DFT results

OH-terminated amorphous SiO$_{2}$ (4.1 OH/nm²), reaction O-H* + (O)2GaMe* → (O)3Ga* + CH4 (later ligand exchange; following O-H* + GaMe3 → O-GaMe2* + CH4 and then O-H* + O-GaMe2* → (O)2GaMe* + CH4; the grafted Ga is bonded to two O of the surface), 1.45 nm² cell by transition-state theory on r2SCAN+rVV10 (remark: this method missed its lab check on barriers; may be largely strain; one patch of a glass that a learned potential made) => log10 of the rate constant of crossing the barrier in s⁻¹ (100 °C) -16.8, log10 of the rate constant of crossing the barrier in s⁻¹ (200 °C) -10.7, log10 of the rate constant of crossing the barrier in s⁻¹ (300 °C) -6.7, log10 of the rate constant of crossing the barrier in s⁻¹ (400 °C) -3.9
hydrogen-passivated silicon (110) surface outside the reaction site, reaction Si2H6(g) → Si2H5* + H* (dissociative adsorption) at two top atoms that surface each other across a trough (bare Si and bare Si), 1.25 nm² cell by transition-state theory on HSE06-D3(BJ)//r2SCAN+rVV10 (remark: r2SCAN+rVV10 missed its lab check on barriers; a barrierless path may exist) => log10 of the rate constant of crossing the barrier in s⁻¹ (from the adsorbed state, 1000 °C) 11.5